Computed values

compound	case	method	remark	result
SiO2 on polar GaN surfaces	Si atom (bonded to 2 O at 1.57 to 1.67 Å, 1 N at 1.80 Å and 1 Si at 2.37 Å; 1.5 Å from the defect's centre; 1.0 Å into the amorphous SiO2 from the interface at the N face (000-1) of GaN) at an O vacancy (charge 0; 1.3 Å into the amorphous SiO2 from the interface at the N face (000-1) of GaN) in a stack	PBEsol ΔSCF on HSE06 geometries	atoms' shifts narrowly missed their lab check; one small model of the interface; the frozen core made Si's shifts 12% too large in test molecules	Si 2p binding energy shift relative to the average inside the defect-free amorphous SiO2 -1.52 eV; initial-state component of the Si 2p binding-energy shift, referenced to the average peak position inside the pristine a-SiO2 -0.55 eV; final-state shift ΔEFS(Si 2p) vs. the mean line inside a-SiO2 without the defect -0.97 eV
SiO2 on Si(001) (model 4)	Si atom (bonded to 1 F at 1.57 Å and 3 O at 1.62 to 1.64 Å; bonded to the added F; 3.8 Å into the amorphous SiO2 from the interface) at a Si dangling bond (backed by three O) with added F (charge 0; 4.0 Å into the amorphous SiO2 from the interface) in a stack	PBEsol ΔSCF on HSE06 geometries	atoms' shifts narrowly missed their lab check; one small model of the interface; the frozen core made Si's shifts 12% too large in test molecules	defect-induced shift in the Si 2p binding energy of the same atom 0.85 eV; contribution of initial-state effects to the silicon 2p XPS shift compared with the same atom without the defect 0.66 eV; Si 2p chemical shift due to final-state effects, relative to the same atom in the defect-free system 0.19 eV
HfO2/SiO2 (IL)/Si(001)	Si atom (bonded to 2 O at 1.63 to 1.64 Å and 2 Si at 2.37 to 2.44 Å; 4.6 Å from the defect's centre; 0.2 Å into the Si from the Si/SiO2 interface at the channel's upper face) at interstitial H (charge +1; 0.9 Å into the Si from the Si/SiO2 interface at the channel's upper face) in a stack	PBEsol ΔSCF on HSE06 geometries	atoms' shifts narrowly missed their lab check; one small model of the interface; the frozen core made Si's shifts 12% too large in test molecules	defect-induced shift in the Si 2p binding energy of the same atom 0.20 eV; contribution of initial-state effects to the silicon 2p XPS shift compared with the same atom without the defect 0.24 eV; Si 2p chemical shift due to final-state effects, relative to the same atom in the defect-free system -0.04 eV
SiO2/4H-SiC structure (polar faces) after nitridation	Si atom (bonded to 3 O at 1.59 to 1.65 Å and 1 N at 1.72 Å; 3.5 Å from the defect's centre; 1.7 Å into the amorphous SiO2 from the interface at the Si face (0001) of 4H-SiC) at interstitial H (charge +1; 1.4 Å into the amorphous SiO2 from the interface at the Si face (0001) of 4H-SiC) in a stack	r2SCAN ΔSCF on HSE06 geometries	atoms' shifts narrowly missed their lab check; one small model of the interface; the frozen core made Si's shifts 12% too large in test molecules	defect-induced shift in the Si 2p binding energy of the same atom 0.48 eV